Calculated properties

Crystal, Space group, System, measured, Functional, Result
LiTiO2, I41/amd, "(100) surface, 4.1 Å film", -, r2SCAN, γ_surf 1.07 J/m2
(110) zinc blende ZnTe surface, -, 8.7 Å slab, ZnTe (F-43m): electron affinity 3.5 eV (300 K), PBE, electron affinity χ 3.48 eV
W₂Se₃S, "Cm, no. 8", "two-dimensional (2D) nanosheet, thickness of 2 layers", -, HSE06@PBE, calculated band gap 1.80 eV
YGa₂AlN₄, "Pm, no. 6", -, -, PBEsol, mean atomic volume 12.6 Å³/atom